r²SCAN+rVV10 predicts that a (112) slab of CaZnSe2 (space group No. 115) (remark: perhaps lowered by a distortion) has a γ_surf of 0.16 J m⁻².
r²SCAN predicts that the (131) surface of C54 TiGe2 (space group Fddd) has a γ_surf of 1.32 J m⁻².
r²SCAN+rVV10 gives a (100) slab of Y3PbC (space group No. 221) a γ_surf of 1.16 J m⁻².
GGA-PBE predicts that a (001) slab of CsTc2P2 (space group No. 139) (another cut) has a γ_surf of 0.60 J m⁻².